Computed values

compound; case; theory; remark; result
polar orthorhombic (Pca21) HfO₂ with Be on 3.12% of the cation sites and compensating vacancies on 1.56% of the O sites; (001) film at -2% biaxial strain, one quasi-random Hf31BeO63 cell; r2SCAN+rVV10; -; "mean Bader charge of Be 1.76 e; mean Bader charge of Hf 2.72 e; mean Bader charge of O -1.37 e"
vacancy-compensated Be-doped Hf₀.₅Zr₀.₅O₂ (monoclinic, P21/c) with 3.12% Be on cation sites and 1.56% vacancies on O sites; clamped to the polar phase's (111) plane at -2% biaxial strain, in its own lowest orientation, one quasi-random Zr16Hf15BeO63 cell; r2SCAN+rVV10; the monoclinic phase is strongly distorted; "mean Bader charge of Be 1.76 e; mean Bader charge of Hf 2.72 e; mean Bader charge of Zr 2.69 e; mean Bader charge of O -1.36 e"
tetragonal (P42/nmc) ZrO2 with Be on 3.12% of the cation sites and compensating vacancies on 1.56% of the O sites; clamped to the polar phase's (001) plane at -2% biaxial strain, in its own lowest orientation, one quasi-random Zr31BeO63 cell; r2SCAN+rVV10; -; "mean Bader charge of Be 1.76 e; mean Bader charge of Zr 2.69 e; mean Bader charge of O -1.35 e"